First-principles data

monoclinic RbTl$_{2}$ScF$_{6}$ (#14) / r2SCAN / electron effective mass m$_{e}$* at 3° from the (001) normal 0.40 m_e / effective mass m$_{n}$* for electrons 3° away from the a axis 0.71 m_e / m$_{e}$*[010] 0.82 m_e
monoclinic Ca$_{5}$SnSe$_{6}$ (#12) / r2SCAN+rVV10 / electron effective mass along a direction 2° from [101] 0.41 m_e / m$_{e}$*[010] 0.42 m_e / electron effective mass along a direction 2° from [10$\bar{1}$] 0.47 m_e
monoclinic scandium aluminate (ScAlO$_{3}$) (#11) / r2SCAN / m$_{e}$*[010] 1.4 m_e / electron effective mass m$_{e}$* at 3° from the (001) normal 5.9 m_e / effective mass m$_{n}$* for electrons 3° away from the a axis 10 m_e
orthorhombic CsKLiCl$_{3}$ (#63) / r2SCAN+rVV10 / electron effective mass along [100] 0.45 m_e / electron effective mass m$_{e}$* along the c direction 0.47 m_e / m$_{e}$*[010] 0.47 m_e
LiTlPdF6 (P42nm) / r2SCAN / conduction-band effective mass parallel to the ab plane 0.75 m_e / electron effective mass m$_{e}$* along the c direction 0.70 m_e
LaCu2CmO4 (P-3m1) / r2SCAN / conduction-band effective mass parallel to the ab plane 1.1 m_e / electron effective mass m$_{e}$* along the c direction 1.7 m_e
monoclinic MnIn$_{2}$I$_{8}$ (#12) / r2SCAN+U+rVV10 / electron effective mass along [100] 0.34 m_e / m$_{e}$*[010] 0.50 m_e / m$_{e}$* (⊥ ab) 3.2 m_e
rhombohedral NaInCl$_{3}$ (#146) / r2SCAN+rVV10 / conduction-band effective mass parallel to the ab plane 2.2 m_e / electron effective mass m$_{e}$* along the c direction 1.8 m_e
K2PdBr4Cl2 (C2/m) / r2SCAN+rVV10 / m$_{e}$*[010] 0.53 m_e / conduction-band effective mass at 5° from the c axis 0.62 m_e / m$_{e}$* at 5° from the (100) plane normal 0.88 m_e
C10H5F3N4S (P-1) / r2SCAN+rVV10 / electron effective mass along a direction 21° from [101] 2.6 m_e / electron effective mass along a direction 3° from [10$\bar{1}$] 3.9 m_e / effective electron mass at 4° to the b* axis 34 m_e
triclinic Sr(H$_{2}$SO$_{4}$)(HSO$_{4}$)$_{2}$ (#2) / r2SCAN+rVV10 / effective mass m$_{n}$* for electrons 27° away from the a axis 0.54 m_e / electron effective mass along a direction 21° from [11$\bar{1}$] 0.55 m_e / electron effective mass along a direction 6° from [1$\bar{1}$$\bar{1}$] 0.58 m_e
rhombohedral Rb$_{4}$Ce$_{3}$PuSe$_{8}$ (#166) / r2SCAN+rVV10 / conduction-band effective mass parallel to the ab plane 11 m_e
trigonal Bi$_{2}$Ge$_{2}$Te$_{5}$ / r2SCAN+rVV10 / conduction-band effective mass parallel to the ab plane 0.14 m_e / electron effective mass m$_{e}$* along the c direction 0.62 m_e
LiPbScO4 (Imma) / r2SCAN / m$_{e}$*[010] 0.34 m_e / electron effective mass m$_{e}$* along the c direction 0.35 m_e / electron effective mass along [100] 0.40 m_e
trigonal HfZr$_{2}$Se$_{6}$ (#164) / r2SCAN+rVV10 / conduction-band effective mass parallel to the ab plane 0.42 m_e / electron effective mass m$_{e}$* along the c direction 3.6 m_e
monoclinic Na$_{3}$Ca$_{2}$NbS$_{6}$ (#12) / r2SCAN / effective mass m$_{n}$* for electrons 3° away from the a axis 1.1 m_e / m$_{e}$*[010] 1.3 m_e / electron effective mass m$_{e}$* at 3° from the (001) normal 1.7 m_e